With SCAN, we obtain for Pt substituting for Mo in MoO3-II (P21/m) (25% Pt) a net spin magnetisation per cell of 2 Bohr magnetons and a largest single-site spin moment (m_max) of 0.901 Bohr magnetons.